DFT results

When Ca2Si2As3P(111) in C2 is calculated with r2SCAN meta-GGA, the surface energy is 0.72 J/m².
We ran r²SCAN+rVV10 on NbCdO3Cl in Pnma and found that its formation energy is -2.26 eV per atom.